rMS-RPBEl run on Au1 Ru1 Zr4 (P4/mmm, No. 123) finished: volume per atom = 20.1 A^3/atom